DFT results

LDA gives the technetium nitride Tc<sub>2</sub>N in P6<sub>3</sub>/mmc a R(58.4 nm) from TDDFT of 28.6 %, a R(30.4 nm) from TDDFT of 0.75 %, a TD-DFT optical penetration depth δ<sub>p</sub> at λ = 58.4 nm of 4.6 nm and a TD-DFT optical penetration depth δ<sub>p</sub> at λ = 30.4 nm of 14.0 nm. r2SCAN+rVV10 gives BiRh<sub>3</sub>NiY<sub>4</sub>Te<sub>3</sub>(01-12) in R3m (no spin) (remark: may be polar) a surface energy per unit area of 1.26 J m-2. r2SCAN predicts that the barium hafnium titanium oxide Ba<sub>8</sub>HfTi<sub>7</sub>O<sub>24</sub> in I4mm has a ΔE<sub>f</sub> of -3.43 eV atom⁻¹. r2SCAN+rVV10 predicts that Mo2Te3Se in P63/mmc has a V/N of 24.5 A^3/atom. r2SCAN, with independent particles predicts that the tantalum iridium boride TaIr<sub>2</sub>B<sub>2</sub> in Cc has a k (film, λ = 193 nm) of 2.21, a n (film, λ = 193 nm) of 2.17 and a film thickness required to reach an optical density of 3 at 193 nm of 47 nm. HSE06+D3 gives LiBeN in P63/mmc a calculated E<sub>gap</sub> of 4.86 eV. r2SCAN with the gap of HSE06, with independent particles predicts that AlIn<sub>3</sub>Li<sub>2</sub>Ge<sub>2</sub>Sb<sub>2</sub> in C2 has a k (film, λ = 365 nm) of 2.83 and a n (film, λ = 365 nm) of 4.21. r2SCAN+rVV10 predicts that HgMo3Te2Se4 in P-6m2 has a ΔE<sub>f</sub> of -0.51 eV atom⁻¹.